## otherwise bare Si(001)-(2×1), reaction Cl* + H* → HCl(g) (recombinative desorption) at neighbouring atoms of two dimers in one row (Si-Cl and Ge-H), 2.36 nm² supercell
RPBE//r2SCAN+rVV10 results
remark: not checked against measurements; the reference surface relaxed to a lower form
reaction energy (to the separated products): 1.51 eV

## reaction Ru(dmbd)(CO)3* + O* → Ru(dmbd)(CO)2* + CO2* on Ru(10-11), dmbd: 2,3-dimethylbutadiene
RPBE//rev-vdW-DF2 results
remark: this method puts whole depositions too far uphill
reaction energy (each species adsorbed separately): 0.54 eV

## α-cristobalite SiO2(101) slab with 4.9 Si-H terminations per nm² of surface, reaction Si-H* + HfCl4 → Si-Cl* + HfHCl3, surface cell area 1.63 nm²
HSE06-D3(BJ)//r2SCAN+rVV10 results
remark: not checked against measurements
reaction energy (from the separated reactants to the adsorbed products): 0.40 eV
reaction energy (from the separated reactants to the separated products): 1.00 eV
desorption energy of the gaseous product: 0.60 eV

## the reaction Al(CH3)2(Cp)* → Al(CH3)(Cp)* + CH3* on Al/Ni-terminated NiAl(110)
RPBE//rev-vdW-DF2 results
remark: this method puts whole depositions too far uphill
reaction energy (each species adsorbed separately): -0.08 eV

## amorphous HfO2 film surface with an areal OH density of 6.7/nm², reaction O-H* + Hf(MeCp)2Me2 → O-Hf(MeCp)Me2* + MeCpH (Hf(MeCp)2Me2 = dimethylbis(methylcyclopentadienyl)hafnium) at a full inhibitor layer of butanethiol (bound by BuSH + OH* → C4H9S* + H2O; 3.3 per nm²), less one molecule per cell,, surface cell area 1.19 nm²
optB88-vdW//r2SCAN+rVV10 results
remark: not checked against measurements; one patch of a glass that a learned potential made
reaction energy (from the separated reactants to the adsorbed products): -1.35 eV

## transfer of one H atom from adsorbed cyclo[CH2CH2CH2CH2CH2CH2] to the surface, giving cyclo[CH2CH2CH2CH2CH2CH]*, on the silicon-terminated (110) facet of Mo3Si
rev-vdW-DF2 results
remark: not checked against measurements
reaction energy (each species adsorbed separately): 0.21 eV

## amorphous InGaZnO4 film surface with an areal OH density of 6.9/nm², reaction O-H* + HfCl4 → O-HfCl3* + HCl at a full inhibitor layer of butanethiol (bound by BuSH + OH* → C4H9S* + H2O; 5.2 per nm²), less one molecule per cell,, surface cell area 1.16 nm²
optB88-vdW//r2SCAN+rVV10 results
remark: not checked against measurements; one patch of a glass that a learned potential made; the separated products may be too high; the slab has a lower form
reaction energy (from the separated reactants to the separated products): -0.30 eV

## Ir(CH2CHCH2)3* → Ir(CH2CHCH2)2(CH2CCH2)* + H* step on the Si-terminated IrSi(011) slab (axes b < a < c)
optB88-vdW//rev-vdW-DF2 results
remark: this method puts whole depositions too far uphill
reaction energy (each species adsorbed separately): -0.86 eV